Calculated properties

HSE06 on r²SCAN geometries predicts that 3C-SiC (F-43m) with Se on 3.12% of the Si sites (1.5×10²¹ cm⁻³) (periodic array of neutral dopants, at the undoped r2SCAN lattice, site symmetry -43m, no spin-orbit coupling) (remark: this method missed its lab check; another form is close in energy, and other methods may prefer it; the Fermi level is uncertain) has a Fermi level above the valence band edge of 3.008 eV.
DFT-r2SCAN gives 2H-CdS (P6₃mc) doped with Al at 6.25% of the Cd sites (1.2×10²¹ Al per cm³) (periodically repeated neutral impurity, at the pure host's r2SCAN+rVV10 lattice constants, SOC not included) (remark: the same calculation in HSE06 missed its lab check; the Fermi level is uncertain) a Fermi level above the valence band edge of 2.892 eV and a rise of the absorption edge of 1.462 eV.
TASK on r²SCAN geometries gives InN (P63mc) with Si on 6.25% of the In sites (2.0×10²¹ cm⁻³) (periodic array of neutral dopants, at the undoped r2SCAN lattice, no spin-orbit coupling) (remark: the same calculation in HSE06 missed its lab check) a Fermi level above the valence band edge of 2.399 eV, a rise of the absorption edge of 2.087 eV, an optical effective mass of the electrons of 0.571 m_e and a unscreened plasma energy of 2.20 eV.
LAK on r²SCAN geometries predicts that Te-substituted InN (P63mc, N-site dopant fraction 2.78%, dopant density 8.9×10²⁰ cm⁻³) (periodic dopants in charge state q = 0, undoped lattice parameters from r2SCAN, w/o SOC) (remark: the same calculation in HSE06 missed its lab check) has a Fermi level above the valence band edge of 1.833 eV, a rise of the absorption edge of 1.641 eV, an optical effective mass of the electrons of 0.414 m_e and a unscreened plasma energy of 1.72 eV.
HSE06 on r²SCAN geometries gives InAlP2 (P-4m2) with 6.25% of the P sites occupied by Se (1.4×10²¹ cm⁻³) (ordered alloy, periodically repeated neutral dopants, lattice constants fixed at the undoped r2SCAN values, no SOC) (remark: this method missed its lab check; the sampled k-points may miss some valleys) a Fermi level above the valence band edge of 2.661 eV, an optical effective mass of the electrons of 0.417 m_e and a unscreened plasma energy of 2.12 eV.
TASK on r²SCAN geometries predicts that InAs (F-43m) with Zr on 3.12% of the In sites (5.6×10²⁰ cm⁻³) (periodic array of neutral dopants, at the undoped r2SCAN+rVV10 lattice, site symmetry 222, no spin-orbit coupling) (remark: the same calculation in HSE06 missed its lab check; another form is close in energy, and other methods may prefer it; the band is ill-defined at some k-points; dopant states pin the Fermi level, so the carrier count is an estimate) has a Fermi level above the valence band edge of 1.295 eV and a rise of the absorption edge of 0.655 eV.
TASK on r²SCAN geometries gives H_O-doped Zn2SnO4 (P4122) at 3.12% site fraction, 1.5×10²¹ H/cm³ (ordered neutral dopants, site coordinated by 3 Zn + 1 Sn, undoped-host r2SCAN lattice, point symmetry 1, no SOC) (remark: the same calculation in HSE06 missed its lab check; the Fermi level is uncertain) a Fermi level above the valence band edge of 4.082 eV and a rise of the absorption edge of 1.188 eV.
DFT-r2SCAN predicts that Se-doped BP (F-43m, 3.12% of P sites substituted, 1.3×10²¹ cm⁻³) (periodic dopants in charge state q = 0, undoped lattice parameters from r2SCAN, w/o SOC) (remark: the same calculation in HSE06 missed its lab check) has a Fermi level above the valence band edge of 1.684 eV, an optical effective mass of the electrons of 0.432 m_e and a unscreened plasma energy of 2.07 eV.